First-principles data

Zn5S4Te (space group #82), neutral H_i defect, calculated in a cell of 30 atoms / PBEsol+D3(BJ) / net spin magnetisation per cell: 1 Bohr magnetons / largest single-site spin moment (m_max): 0.428 Bohr magnetons